- TaCo<sub>3</sub> (P6<sub>3</sub>/mmc), (0001) slab, 4.1 Å film: DFT-HSE06 density of states within about 0.2 eV of the Fermi level 0.282 states/eV per atom, spin polarisation near the Fermi level -11.85 %, largest spin moment on one atom 1.443 μB
- In4GaBAs6 (P1), neutral Ga-on-In antisite (site 4 of 4), 36-atom cell, from the pure elements: optB88-vdW (remark: doubtful: it includes the strain energy of another functional's geometry) formation energy -0.59 eV